Computed values

* orthorhombic AgSbS (Pnma, No. 62), sulfur-site phosphorus (P_S), substitution level 1/8: HSE substitution energy 1.41 eV
* hexagonal TaMnGe (P-62m, No. 189), tantalum-site tungsten (W_Ta), substitution level 1/9: GGA-PBEsol (remark: doubtful) substitution energy 0.55 eV